Compound & Symmetry & Case & Functional & Remark & Migration barrier for interstitial Cu along the easiest path, by HSE06 [eV] \\
\hline
AsNaO4Sr2 & Pmn2_1, No. 31 & ion: Cu, by: interstitial, directions: 1 & HSE06 (on a learned potential's structures, which DFT didn't relax again where its forces were small, with any size correction from that potential's own relaxations, and in HSE06's lattice) & here with no correction for the supercell's size & 0.99 \\